DFT results

We ran r2SCAN shifted to the HSE06 gap on Ir1 K3 Li1 O4 (#15) and found that its refractive index in the long-wavelength limit is 1.89, its high-frequency relative permittivity is 3.58, its real refractive index (589 nm) is 1.98, its optical anisotropy Δn in the long-wavelength limit is 0.185, its birefringence at 589 nm is 0.249 and its E_onset (direct absorption, α = 1/μm) is 2.63 eV.
We ran r2SCAN+U shifted to the HSE06 gap on VH2P3O10 (P21/c) and found that its refractive index in the long-wavelength limit is 1.60, its high-frequency relative permittivity is 2.56, its real refractive index (589 nm) is 1.61, its optical anisotropy Δn in the long-wavelength limit is 0.038, its birefringence at 589 nm is 0.042 and its Abbe's number is 54.
When Ge1 Ni1 O6 Y2 (#14) is calculated with r2SCAN+U shifted to the HSE06 gap, the refractive index in the long-wavelength limit is 1.99, the high-frequency relative permittivity is 3.95, the real refractive index (589 nm) is 2.02, the optical anisotropy Δn in the long-wavelength limit is 0.030, the birefringence at 589 nm is 0.032 and the Abbe's number is 47.
When NaPb2VF8 (P-1) is calculated with r2SCAN+U shifted to the HSE06 gap, the refractive index in the long-wavelength limit is 1.65, the high-frequency relative permittivity is 2.71, the real refractive index (589 nm) is 1.67, the optical anisotropy Δn in the long-wavelength limit is 0.035, the birefringence at 589 nm is 0.037 and the Abbe's number is 49.